| Crystal | System | Theory | Remark | dTS(H–O) of the bond formed in the reaction [angstrom] | dTS(S–Si) of the bond formed in the reaction [angstrom] | S–H separation at the saddle point for the bond that breaks [angstrom] | O–Si separation at the saddle point for the bond that breaks [angstrom] | Lower limit on the imaginary-mode wavenumber at the TS [cm-1] | ZPE(TS) − ZPE(separated reactants) [eV] |
|---|---|---|---|---|---|---|---|---|---|
| amorphous SiO2 with 4.1 Si-CH3 groups/nm² | reaction BuSH → SBu* + H* (by S-H scission, opening one of the surface's Si-O bonds; BuSH = butanethiol), simulation cell cross-section 1.45 nm² | r²SCAN+rVV10 | one patch of a glass that a learned potential made; the slab may have a lower form | 1.23 | 2.35 | 1.60 | 1.84 | 962 | -0.04 |